Mg5Ta3N8 (C2/m) by DFT-r2SCAN => theoretical density 7.78 g/cm3, formation energy ΔEcp relative to the most competing phases 32 meV/atom, atomization energy per atom 5.72 eV atom⁻¹, DOS(EF) 0.15 per eV per atom
NiRh14 (P4_2/mnm) by DFT-r2SCAN => theoretical density 11.77 g/cm3, formation energy ΔEcp relative to the most competing phases 214 meV/atom, atomization energy per atom 5.17 eV atom⁻¹, DOS(EF) 1.38 per eV per atom